Calculated properties

transition-state theory with Eckart tunneling on ωB97M-V//ωB97X-D3(BJ) run on ligand-exchange pathway from RuCl4 + SiH(CH3)3 to RuHCl3 + SiCl(CH3)3 in the gas phase (remark: not checked against measurements; a ground state's spin is unsure) finished: log10 of the rate constant in cm³ molecule⁻¹ s⁻¹ (100 °C, high-pressure limit) = -18.4, log10 of the rate constant in cm³ molecule⁻¹ s⁻¹ (200 °C, high-pressure limit) = -17.6, log10 of the rate constant in cm³ molecule⁻¹ s⁻¹ (300 °C, high-pressure limit) = -17.1, log10 of the rate constant in cm³ molecule⁻¹ s⁻¹ (400 °C, high-pressure limit) = -16.7
transition-state theory with Eckart tunneling on r2SCAN-D4//ωB97X-D3(BJ) run on gas-phase abstraction Al(CH3CH(CH3)O)(CH3)2 + NH2 → Al(CH3CH(CH3)O)(CH2)(CH3) + NH3 (remark: overstated, as the saddle lies below the reactants) finished: log10 of the rate constant in cm³ molecule⁻¹ s⁻¹ (100 °C, high-pressure limit) = -9.3, log10 of the rate constant in cm³ molecule⁻¹ s⁻¹ (200 °C, high-pressure limit) = -9.6, log10 of the rate constant in cm³ molecule⁻¹ s⁻¹ (300 °C, high-pressure limit) = -10.2, log10 of the rate constant in cm³ molecule⁻¹ s⁻¹ (400 °C, high-pressure limit) = -10.6
transition-state theory with Eckart tunneling on ωB97M-V//ωB97X-D3(BJ) run on gas-phase conversion of Ga(C2H5)I2 to GaI3 via protonolysis by HI with release of C2H6 (remark: this method missed its lab check on rates) finished: log10 of the rate constant in cm³ molecule⁻¹ s⁻¹ (100 °C, high-pressure limit) = -21.4, log10 of the rate constant in cm³ molecule⁻¹ s⁻¹ (200 °C, high-pressure limit) = -19.9, log10 of the rate constant in cm³ molecule⁻¹ s⁻¹ (300 °C, high-pressure limit) = -18.8, log10 of the rate constant in cm³ molecule⁻¹ s⁻¹ (400 °C, high-pressure limit) = -18.1
transition-state theory with Eckart tunneling on ωB97M-V//ωB97X-D3(BJ) run on gas-phase conversion of SiH(CH3)2(NH2) to SiH(CH3)(NH2)2 via protonolysis by NH3 with release of CH4 (remark: this method missed its lab check on rates) finished: log10 of the rate constant in cm³ molecule⁻¹ s⁻¹ (100 °C, high-pressure limit) = -39.4, log10 of the rate constant in cm³ molecule⁻¹ s⁻¹ (200 °C, high-pressure limit) = -34.0, log10 of the rate constant in cm³ molecule⁻¹ s⁻¹ (300 °C, high-pressure limit) = -30.5, log10 of the rate constant in cm³ molecule⁻¹ s⁻¹ (400 °C, high-pressure limit) = -28.0
transition-state theory with Eckart tunneling on ωB97M-V//ωB97X-D3(BJ) run on gas-phase oxidative addition Rh(hfac)(CO) + N2H4 → Rh(hfac)(NH2)2(CO), hfac: hexafluoroacetylacetonate (remark: this method missed its lab check on rates; spin-contaminated; may be far slower at low pressure; the pair may be trapped as a complex) finished: log10 of the rate constant in cm³ molecule⁻¹ s⁻¹ (100 °C, high-pressure limit) = -20.1, log10 of the rate constant in cm³ molecule⁻¹ s⁻¹ (200 °C, high-pressure limit) = -19.0, log10 of the rate constant in cm³ molecule⁻¹ s⁻¹ (300 °C, high-pressure limit) = -18.2, log10 of the rate constant in cm³ molecule⁻¹ s⁻¹ (400 °C, high-pressure limit) = -17.5
transition-state theory with Eckart tunneling on PW6B95-D3(BJ)//ωB97X-D3(BJ) run on gas-phase ligand exchange between Ti(N(CH3)2)4 and SiH2Cl2 yielding Ti(N(CH3)2)3(SiHCl2) and HN(CH3)2 (remark: not checked against measurements; part of the path wasn't followed, so the barrier may be higher) finished: log10 of the rate constant in cm³ molecule⁻¹ s⁻¹ (100 °C, high-pressure limit) = -24.5, log10 of the rate constant in cm³ molecule⁻¹ s⁻¹ (200 °C, high-pressure limit) = -22.7, log10 of the rate constant in cm³ molecule⁻¹ s⁻¹ (300 °C, high-pressure limit) = -21.4, log10 of the rate constant in cm³ molecule⁻¹ s⁻¹ (400 °C, high-pressure limit) = -20.5
transition-state theory with Eckart tunneling on ωB97M-V//ωB97X-D3(BJ) run on formation of RuH2(SiH3)2(PF3)3 from RuH2(PF3)3 and Si2H6 by gas-phase oxidative addition (remark: this method missed its lab check on rates; overstated, as the saddle lies below the reactants; may be far slower at low pressure) finished: log10 of the rate constant in cm³ molecule⁻¹ s⁻¹ (100 °C, high-pressure limit) = -12.8, log10 of the rate constant in cm³ molecule⁻¹ s⁻¹ (200 °C, high-pressure limit) = -13.3, log10 of the rate constant in cm³ molecule⁻¹ s⁻¹ (300 °C, high-pressure limit) = -13.7, log10 of the rate constant in cm³ molecule⁻¹ s⁻¹ (400 °C, high-pressure limit) = -13.9
transition-state theory with Eckart tunneling on CCSD(T)//ωB97X-D3(BJ) run on gas-phase conversion of TaHCl4 to TaH2Cl3 via protonolysis by H2 with release of HCl (remark: the same calculation in ωB97M-V missed its lab check on rates; its basis overbinds saddles with such heavy atoms, so the barrier is probably too low) finished: log10 of the rate constant in cm³ molecule⁻¹ s⁻¹ (100 °C, high-pressure limit) = -30.9, log10 of the rate constant in cm³ molecule⁻¹ s⁻¹ (200 °C, high-pressure limit) = -26.8, log10 of the rate constant in cm³ molecule⁻¹ s⁻¹ (300 °C, high-pressure limit) = -24.1, log10 of the rate constant in cm³ molecule⁻¹ s⁻¹ (400 °C, high-pressure limit) = -22.3
transition-state theory with Eckart tunneling on ωB97M-V//ωB97X-D3(BJ) run on abstraction reaction SiH3N(CH3)2 + NH2 → SiH3N(CH2)(CH3) + NH3 in the gas phase finished: log10 of the rate constant in cm³ molecule⁻¹ s⁻¹ (100 °C, high-pressure limit) = -15.1, log10 of the rate constant in cm³ molecule⁻¹ s⁻¹ (200 °C, high-pressure limit) = -14.7, log10 of the rate constant in cm³ molecule⁻¹ s⁻¹ (300 °C, high-pressure limit) = -14.4, log10 of the rate constant in cm³ molecule⁻¹ s⁻¹ (400 °C, high-pressure limit) = -14.1
transition-state theory with Eckart tunneling on PBE0-D3(BJ)//ωB97X-D3(BJ) run on vapor-phase abstraction reaction of Ti(CH3)Cl3 with chlorine atoms producing Ti(CH2)Cl3 and HCl (remark: not checked against measurements) finished: log10 of the rate constant in cm³ molecule⁻¹ s⁻¹ (100 °C, high-pressure limit) = -9.6, log10 of the rate constant in cm³ molecule⁻¹ s⁻¹ (200 °C, high-pressure limit) = -9.8, log10 of the rate constant in cm³ molecule⁻¹ s⁻¹ (300 °C, high-pressure limit) = -10.1, log10 of the rate constant in cm³ molecule⁻¹ s⁻¹ (400 °C, high-pressure limit) = -10.3
transition-state theory with Eckart tunneling on r2SCAN-D4//ωB97X-D3(BJ) run on gas-phase conversion of HfI4 to Hf(CH3CH2O)I3 via protonolysis by CH3CH2OH with release of HI (remark: the same calculation in ωB97M-V missed its lab check on rates) finished: log10 of the rate constant in cm³ molecule⁻¹ s⁻¹ (100 °C, high-pressure limit) = -13.3, log10 of the rate constant in cm³ molecule⁻¹ s⁻¹ (200 °C, high-pressure limit) = -13.5, log10 of the rate constant in cm³ molecule⁻¹ s⁻¹ (300 °C, high-pressure limit) = -13.6, log10 of the rate constant in cm³ molecule⁻¹ s⁻¹ (400 °C, high-pressure limit) = -13.6
transition-state theory with Eckart tunneling on PW6B95-D3(BJ)//ωB97X-D3(BJ) run on gas-phase addition step W((CH3)3CN)2(N(CH3)2)2 + NH3 → W((CH3)3CNH)((CH3)3CN)(N(CH3)2)2(NH2) (remark: not checked against measurements; may be far slower at low pressure) finished: log10 of the rate constant in cm³ molecule⁻¹ s⁻¹ (100 °C, high-pressure limit) = -26.8, log10 of the rate constant in cm³ molecule⁻¹ s⁻¹ (200 °C, high-pressure limit) = -24.4, log10 of the rate constant in cm³ molecule⁻¹ s⁻¹ (300 °C, high-pressure limit) = -22.7, log10 of the rate constant in cm³ molecule⁻¹ s⁻¹ (400 °C, high-pressure limit) = -21.4
transition-state theory with Eckart tunneling on PW6B95-D3(BJ)//ωB97X-D3(BJ) run on the gas-phase ligand exchange ZrF4 + BCl3 → ZrClF3 + BCl2F (remark: not checked against measurements; overstated, as the saddle lies below the reactants) finished: log10 of the rate constant in cm³ molecule⁻¹ s⁻¹ (100 °C, high-pressure limit) = -13.1, log10 of the rate constant in cm³ molecule⁻¹ s⁻¹ (200 °C, high-pressure limit) = -13.2, log10 of the rate constant in cm³ molecule⁻¹ s⁻¹ (300 °C, high-pressure limit) = -13.2, log10 of the rate constant in cm³ molecule⁻¹ s⁻¹ (400 °C, high-pressure limit) = -13.3
transition-state theory with Eckart tunneling on ωB97M-V//ωB97X-D3(BJ) run on the gas-phase protolysis SnCl4 + HBr → SnBrCl3 + HCl (remark: this method missed its lab check on rates) finished: log10 of the rate constant in cm³ molecule⁻¹ s⁻¹ (100 °C, high-pressure limit) = -23.5, log10 of the rate constant in cm³ molecule⁻¹ s⁻¹ (200 °C, high-pressure limit) = -21.2, log10 of the rate constant in cm³ molecule⁻¹ s⁻¹ (300 °C, high-pressure limit) = -19.7, log10 of the rate constant in cm³ molecule⁻¹ s⁻¹ (400 °C, high-pressure limit) = -18.6
transition-state theory with Eckart tunneling on PW6B95-D3(BJ)//ωB97X-D3(BJ) run on the gas-phase abstraction Ti(CH3)2Cp2 + O → Ti(CH2)(CH3)Cp2 + OH (remark: not checked against measurements) finished: log10 of the rate constant in cm³ molecule⁻¹ s⁻¹ (100 °C, high-pressure limit) = -10.1, log10 of the rate constant in cm³ molecule⁻¹ s⁻¹ (200 °C, high-pressure limit) = -10.5, log10 of the rate constant in cm³ molecule⁻¹ s⁻¹ (300 °C, high-pressure limit) = -10.7, log10 of the rate constant in cm³ molecule⁻¹ s⁻¹ (400 °C, high-pressure limit) = -10.9
transition-state theory with Eckart tunneling on PBE0-D3(BJ)//ωB97X-D3(BJ) run on gas-phase protonolysis CpRh(C2H4)2 + CH3SH → Rh(C2H4)2(CH3S) + CpH (remark: the same calculation in ωB97M-V missed its lab check on rates; part of the path wasn't followed, so the barrier may be higher) finished: log10 of the rate constant in cm³ molecule⁻¹ s⁻¹ (100 °C, high-pressure limit) = -27.1, log10 of the rate constant in cm³ molecule⁻¹ s⁻¹ (200 °C, high-pressure limit) = -24.4, log10 of the rate constant in cm³ molecule⁻¹ s⁻¹ (300 °C, high-pressure limit) = -22.7, log10 of the rate constant in cm³ molecule⁻¹ s⁻¹ (400 °C, high-pressure limit) = -21.4